Simulation summary

Task: estimate the r2SCAN result for K3Tl3CdF8 [R-3m].
Answer: number of electrons in occupied 3p states per K atom 6.0, normalized first moment of the occupied K 3p projected density of states about the VBM -11.05 eV, number of electrons in occupied 6s states per Tl atom 1.8, normalized first moment of the occupied Tl 6s projected density of states about the VBM -2.40 eV, number of electrons in occupied 6p states per Tl atom 0.5 and normalized first moment of the occupied Tl 6p projected density of states about the VBM -2.65 eV

Q: What does r2SCAN+rVV10 give for CdMgSe2 [Pc]?
A: The effective mass of electrons is 0.17 m₀.

Task: estimate the r2SCAN+rVV10 result for Cs3Tl2I2Br5 [I4/mmm].
Answer: unscreened free-electron (Drude) plasma energy 2.04 eV, lowest of the three principal unscreened plasma energies 0.07 eV, lowest volume plasmon energy E_p 1.20 eV, threshold photon energy ħω_ib for interband absorption 1.94 eV, energy width of the transparent range above the plasmon 0.73 eV and solar absorptance of an opaque sample 77 %

Q: What does r2SCAN+rVV10 give for PdPrSb2 [P4/nmm]?
A: The main component V_zz of the EFG tensor at Pd is 3.05 ×10²¹ V/m², the η of the EFG at Pd is 0.00, the magnitude of C_Q(Pd) is 48.6 MHz and the highest nuclear quadrupole resonance frequency of palladium is 14.6 MHz.

Task: estimate the r2SCAN result for AlGaCu6Sr2 [R-3m].
Answer: magnitude of C_Q(Cu) 20.2 MHz, highest nuclear quadrupole resonance frequency of copper 10.8 MHz, main component V_zz of the EFG tensor at Ga 7.75 ×10²¹ V/m², η of the EFG at Ga 0.00, magnitude of C_Q(Ga) 32.1 MHz and highest nuclear quadrupole resonance frequency of gallium 16.0 MHz

Q: What does r2SCAN+U give for KNp6O18 [P1]?
A: The average K Bader charge is 0.92 e, the average Np Bader charge is 2.88 e and the average O Bader charge is -1.01 e.

Q: What does r2SCAN give for AlAgNi6 [P4/mmm]?
A: The main component V_zz of the EFG tensor at Ag is -0.02 ×10²¹ V/m², the main component V_zz of the EFG tensor at Al is -0.33 ×10²¹ V/m², the η of the EFG at Al is 0.00, the magnitude of C_Q(Al) is 1.18 MHz and the highest nuclear quadrupole resonance frequency of aluminum is 0.355 MHz.

Task: estimate the r2SCAN+rVV10 result for Ge3AsP2 [C2/m].
Answer: Pugh's ductility index (B/G) 1.29, longitudinal wave velocity 3.95 km s⁻¹, shear wave velocity 2.44 km s⁻¹, mean sound speed 2.69 km s⁻¹, T_D 285 K and theoretical minimum κ_L 0.62 W/(m·K)

Q: What does r2SCAN give for NbSnF6 [C2/m]?
A: The number of electrons in occupied 2p states per F atom is 5.6 and the normalized first moment of the occupied F 2p projected density of states about the VBM is -6.68 eV.

Task: estimate the r2SCAN result for AlNiBa [P213].
Answer: number of electrons in occupied 5p states per Ba atom 5.9, E_F-referenced center of mass of the occupied Ba 5p partial DOS -13.65 eV, number of electrons in occupied 3d states per Ni atom 9.0, E_F-referenced center of mass of the occupied Ni 3d partial DOS -1.57 eV, number of electrons in occupied 3p states per Al atom 2.6 and E_F-referenced center of mass of the occupied Al 3p partial DOS -1.77 eV

Task: estimate the r2SCAN result for RuFeZrSc [F-43m].
Answer: DOS at E_F 0.46 per eV per atom

Q: What does r2SCAN+rVV10 give for the 121Sb Mössbauer effect in TiLiCs2Sb2 [Ibam]?
A: The Sb Mössbauer isomer shift with respect to InSb is 1.16 mm/s, the eQV_zz(Sb) is -4.28 mm/s, the main component V_zz of the EFG tensor at Sb is 9.77 ×10²¹ V/m² and the η of the EFG at Sb is 0.52.

Task: estimate the r2SCAN result for Pt4Yb3 [R-3].
Answer: density of states at the Fermi energy including spin-orbit interaction 2.28 per eV per atom

Task: estimate the r2SCAN+rVV10 result for Th2LiNa3Se6 [C2/m].
Answer: theoretical band gap 2.74 eV

Task: estimate the r2SCAN result for tetragonal KH2AsO4.
Answer: main component V_zz of the EFG tensor at K -0.46 ×10²¹ V/m², η of the EFG at K 0.00, magnitude of C_Q(K) 0.674 MHz, highest nuclear quadrupole resonance frequency of potassium 0.337 MHz, main component V_zz of the EFG tensor at H 0.42 ×10²¹ V/m² and η of the EFG at H 0.20

Q: What does r2SCAN + SOC give for Rb3KAu6S5 [P31m]?
A: The spin-splitting energy ΔE (VB) is 0.00 meV, the spin-splitting parameter α of the valence band is 0.08 eV Å and the conduction band spin-splitting energy is 1 meV.

Q: What does r2SCAN give for Co2ZrHf [Fm-3m]?
A: The net spin moment is 0.48 μB per atom.

Q: What does r2SCAN give for PtIr2Rh [P4mm]?
A: The volume-specific absorption cross-section σ_abs/V of a small sphere in H₂O (400–700 nm) is 7.2 μm²/μm³ and the volume-specific absorption cross-section σ_abs/V of a small sphere in H₂O (700–1350 nm) is 1.5 μm²/μm³.

Task: estimate the r2SCAN result for the 193Ir Mössbauer effect in Ir4NiLa2As3 [P-4m2].
Answer: mean IS (vs. metallic Ir) -0.37 mm/s

Q: What does r2SCAN give for Au2La4O9 [Pbcn]?
A: The c-axis hole mass m_h,c is 2.2 m₀, the m_h* along a is 2.4 m₀ and the effective mass of holes in the b direction is 16 m₀.

Q: What does r2SCAN give for Fe2La2O5S2 [C2/m]?
A: The valence-band separation E_v1 − E_v2 within the VBM spin channel is 0.13 eV.

Task: estimate the r2SCAN result for Ti2NbAlB8 [P6/mmm] (remark: metallic, and in good metals electrons carry most of the heat).
Answer: Pugh's ductility index (B/G) 1.27, longitudinal wave velocity 10.2 km s⁻¹, shear wave velocity 6.35 km s⁻¹, mean sound speed 7.00 km s⁻¹, T_D 1013 K and theoretical minimum κ_L 3.0 W/(m·K)

Task: estimate the r2SCAN+rVV10 result for Cd2KRbP2 [P-3m1].
Answer: d_NN(Cd–P) 2.54 angstrom, d_NN(K–Cd) 3.51 angstrom and d_NN(Rb–P) 3.65 angstrom

Task: estimate the r2SCAN result for Pt2Cu3Au3 [Immm].
Answer: CIELAB lightness L* 84, CIE 1976 a* coordinate -1, CIELAB yellow-blue coordinate b* 6 and metric chroma C*_ab 6